Ruddlesden-Popper Sr2TiO4 with 2 Al for Ti and 1 O vacancy in 4 formula units, lowest arrangement found, stress-free, space group Cmmm, the ideal Ruddlesden-Popper cell's axes a ≤ b | DFT-PBEsol (remark: the same calculation in PBEsol on the r2SCAN+rVV10 structure missed its lab check) | electronic dielectric constant along a 4.45 | relative permittivity at optical frequencies for E ∥ b 4.44 | high-frequency relative permittivity parallel to the c axis 4.30
interstitial Al in H-free amorphous SiOC at 9% C, charge state q = +2, electron chemical potential at midgap, average over the cells' most stable sites | HSE06 on r²SCAN geometries (remark: not checked against measurements; the glass is a bond-switching model; the glass settled further in some cells) | solution energy relative to a free Al atom -1.55 eV
amorphous TiO<sub>2</sub> with 4.1 OH/nm², reaction butanal → C4H7O* + H* (as an enolate), 1.46 nm² supercell, gas pressure 10 Pa | transition-state theory on optB88-vdW//r²SCAN+rVV10 (remark: r2SCAN+rVV10 missed its lab check on sticking probabilities; one patch of a glass that a learned potential made; with estimated vibrations) | log10[k(250 °C)/s⁻¹] for the adsorbed precursor state reacting 1.4
Si<sub>2</sub>H<sub>6</sub> on an amorphous SiO<sub>2</sub> film surface with [OH] = 4.1 nm⁻², undissociated, 0.69 molecules/nm² | RPBE-D3//r²SCAN+rVV10 (remark: the same calculation in r2SCAN+rVV10 missed its lab check; one small patch, and a learned potential made the glass; the surface is metastable, as it has a lower form) | adsorption energy E<sub>ads</sub> (negative = exothermic) -0.51 eV
bare W(110), ordered monolayer of the phosphonic acid C4H11O3P (R-PO(OH)2 → RPO3H* + ½ H2, R = butyl), 3.54 molecules per nm², 1 per cell | BEEF-vdW on rev-vdW-DF2 geometries (remark: not checked against measurements) | grafting energy per molecule from the vapour onto the ungrafted surface (favourable when negative) -2.44 eV | work function of the bare surface 5.05 eV
pseudomorphic Ni overlayer on fcc Co(110) | DFT-PBEsol (remark: the same calculation in r2SCAN+rVV10 missed its lab check on wetting) | film growth energy per atom for ML 1 with unstrained bulk metal as the reference (negative sign = wetting) -0.13 eV | energy cost per atom of growing monolayer 2 from strain-free bulk metal 0.01 eV | energy cost per atom of growing monolayer 3 from strain-free bulk metal 0.00 eV | change in surface energy on adding the first monolayer, relative to the bulk metal -0.24 J m-2 | per-atom atomization energy of the first adsorbed monolayer, to free atoms and the bare substrate 5.59 eV | energy per atom to bury the first monolayer beneath the top substrate layer 0.12 eV
Rh<sub>2</sub>CaGe<sub>2</sub> (I4/mmm) | DFT (r2SCAN) (remark: not checked against measurements) | spin-summed Fermi surface area 16.6 Å⁻² | average carrier speed at the Fermi level 7.16 ×10⁵ m/s | density of states at the Fermi level 0.272 states/(eV atom)
low-density a-InGaZnO<sub>4</sub> (5.24 g/cm³) with interstitial H, E<sub>F</sub> at the CBM, referenced to ½H<sub>2</sub> | DD-PBE0 (remark: a learned potential made the glass; the activation energy is too high, to judge by measurements) | standard deviation among samples of the sum E<sub>f</sub>(most stable site) + long-range E<sub>m</sub>, charge +1 0.16 eV
Pd<sub>2</sub>Nb (Immm), monocrystalline with (110) top facet, current flow in the plane of that facet and normal to [1-10], zero surface specularity | r²SCAN + a Boltzmann size-effect model (remark: not checked against measurements; its bulk resistivity comes from a calculation that missed its lab check) | 295 K resistivity of a square nanowire, 5 nm × 5 nm cross-section 52.3 uOhm cm | 295 K resistivity of a square nanowire, 10 nm × 10 nm cross-section 36.6 uOhm cm | 295 K resistivity of a square nanowire, 20 nm × 20 nm cross-section 28.4 uOhm cm
Rh(111) + adatom, reaction RhCl2(CO)2* → RhCl2(CO)2(g) at the added Rh atom (originally bonded to 3 Rh), A = 1.55 nm² per surface cell | r²SCAN+rVV10 (remark: not checked against measurements; its electronic state is in doubt; r2SCAN+rVV10's magnetism here may be an artefact) | energy change on desorption of the etch product 5.70 eV
platinum silicide (PtSi) (Pnma), randomly distributed O interstitials, 12.0 defects per 100 lattice sites, static lattice, directionally averaged | LDA + Kubo-Greenwood on PBEsol geometries (remark: not checked against measurements; the perfect host distorts too; part may come from the host's own distortion; the lattice partly rebuilt itself on relaxing; a cell changed shape, which a film might not allow; not fully relaxed) | ρ<sub>0</sub> 267 uOhm cm | concentration-normalised residual resistivity of the defects 22 μΩ cm per % of sites
interstitial O near the a-SiO<sub>2</sub>/a-InGaZnO<sub>4</sub> interface, 0.4 Å into the amorphous InGaZnO4 from interface 2, bonded to 1 O + 1 Si at charge +1, bonded to 1 Si + 1 Zn at charge -2 | hybrid DFT (HSE06) (remark: one site in one model; the glass itself may hold the carrier; the defect moves or rebonds away from this site; not converged with the cell's size; this method missed its lab check; includes rebonding) | total mass-weighted displacement, 0/-2 20.3 amu^½ Å
amorphous HfO2 with 6.7 OH per nm², C atom (bonded to 2 H and 2 C; 0.3 Å above the adsorbate-free surface's top heavy atom) of intact adsorbed BuSH, coverage 0.84 per nm² | HSE06 ΔSCF on r²SCAN+rVV10 geometries (remark: not checked against measurements; one small patch, and a learned potential made the glass) | core-level C 1s binding-energy shift (relative to C bonded to 2 H and 2 C in gaseous BuSH, 1.52 and 1.53 Å from its heavy neighbours) -0.89 eV
isolated system of one neutral ruthenium atom and one neutral tin atom, lowest electronic state found, unrestricted calculation | scalar-relativistic Hartree-Fock (remark: unlike r2SCAN's) | net number of unpaired electrons at 2 Å 0.00 | net number of unpaired electrons at 2.2 Å 0.00
amorphous Al<sub>2</sub>O<sub>3</sub> with 7.2 OH/nm², reaction InMe3 → InC2H6* + CH3* (InMe3 = trimethylindium), 1.11 nm² supercell, gas pressure 10 Pa | transition-state theory on optB88-vdW//r²SCAN+rVV10 (remark: r2SCAN+rVV10 missed its lab check on sticking probabilities; includes a surface proton's move; one patch of a glass that a learned potential made; the product can fall back, so it assumes a further step that takes 1 s; the slab has a lower form) | base-10 logarithm of the per-site net rate in s⁻¹ at 150 °C, assuming no competing reactions 0.1 | base-10 logarithm of the per-site net rate in s⁻¹ at 250 °C, assuming no competing reactions -2.8 | base-10 logarithm of the per-site net rate in s⁻¹ at 350 °C, assuming no competing reactions -4.8 | base-10 logarithm of the per-site net rate in s⁻¹ at 450 °C, assuming no competing reactions -6.2
Cu(111) substrate with a pseudomorphic Co coating | rev-vdW-DF2 (remark: the same calculation in r2SCAN+rVV10 missed its lab check on wetting) | film growth energy per atom for ML 1 with unstrained bulk metal as the reference (negative sign = wetting) 0.57 eV | energy cost per atom of growing monolayer 2 from strain-free bulk metal -0.14 eV | energy cost per atom of growing monolayer 3 from strain-free bulk metal 0.13 eV | change in surface energy on adding the first monolayer, relative to the bulk metal 1.61 J m-2 | per-atom atomization energy of the first adsorbed monolayer, to free atoms and the bare substrate 4.60 eV | energy per atom to bury the first monolayer beneath the top substrate layer -0.20 eV
interstitial N at the coincidence interface of Al-terminated θ-CuAl2(001) with TiN(001), solute coverage 1 atom per 0.72 nm², 1:4 coincidence cell, 0° rotation, TiN strained 0.3% and 0.3% | DFT-PBEsol (remark: not checked against measurements; an idealized interface, with no sites tried inside the TiN) | energy of the solute at its most stable segregation site minus that at an interstitial site in bulk CuAl<sub>2</sub> -0.07 eV
tetragonal germanium dioxide, Al on the Ge site (Al<sub>Ge</sub>) | DD-RSH-CAM (remark: a lower state may be missing; this method missed its lab check on levels) | E<sub>ZPL</sub> (electron capture, initial charge 0) 3.80 eV | Franck–Condon shift for electron capture at charge 0 1.58 eV | average vibrational quantum for electron capture by a centre of charge 0 63 meV | lower bound on the electron–phonon coupling strength (Huang–Rhys S) for electron capture at defect charge 0 25.2 | classical electron capture barrier for charge state 0 0.78 eV | PL peak position for radiative electron capture by the 0 charge state 2.22 eV
the aqueous equilibrium [Hf(OH)4(H2O)2] + H3PO4 ⇌ [Hf(HPO4)(OH)2(H2O)3] + H2O, ligand, in any protonation state: phosphate | LC-ωPBE-D3(BJ)/SMD//B3LYP-D4 with no outer waters (remark: not checked against measurements, and ωB97M-V/SMD's mean absolute error on binding constants is 8.1 log units) | decadic logarithm of K<sub>eq</sub> at 25 °C 11.4
TiO<sub>2</sub> (anatase, 8 f.u.) with Ti partially replaced by 2 In and 1 Mo, energetically preferred among sampled configurations, mechanically free, P1 structure | r²SCAN+rVV10 (remark: not checked against measurements) | calculated energy band gap 2.66 eV
amorphous mixed oxide of indium, gallium and zinc in the atomic proportions 4:2:3, Ga atom (bonded to 5 O; 3.87 Å from the defect) at an O vacancy holding two H (charge 0; as two H on metals; the missing O was bonded to 3 In and 1 Zn; nearest metals Zn at 2.1 Å, In at 2.2 Å, In at 2.3 Å, In at 2.5 Å and Zn at 3.1 Å) | DFT (r2SCAN) (remark: not checked against measurements; a learned potential made the glass; with the core hole its sign may differ) | Ga 1s binding energy shift in the initial-state approximation, relative to the Ga mean in the pristine film -0.04 eV | initial-state ΔBE(Ga 1s) vs. the same atom without the defect 0.15 eV
the gas-phase dissociation InMe3(py)⁻ → InMe2(py)⁻ (as loosely held pieces) + CH3, py: pyridine | ωB97M-V//ωB97X-D3(BJ) (remark: not checked against measurements) | dissociation energy (T = 0 K) 2.47 eV
bare Ru(0001) surface, N atom (in C6H18HfN3; bonded to 2 C and Hf, and to Ru of the surface; one of 2 alike) of the adsorbed product of the step Hf(NMe2)4 → Hf(NMe2)3* + NMe2*, coverage 0.99 × 10¹⁴ cm⁻² | r²SCAN ΔSCF on r²SCAN+rVV10 geometries (remark: its lab check passed, but had no case like this; the product may have lower forms) | N 1s binding energy (referenced to the Fermi level, calibrated to one measured line) 398.60 eV
product complex of the gas-phase ligand exchange Ir(acac)(cod) + BH3 → IrH(cod) + BH2OC(CH3)(CHC(CH3)(O)), singlet; acac: acetylacetonate, cod: 1,5-cyclooctadiene | PW6B95-D3(BJ)//ωB97X-D3(BJ) (remark: not checked against measurements) | enthalpy at 298 K with respect to the infinitely separated reactants -141.2 kJ mol⁻¹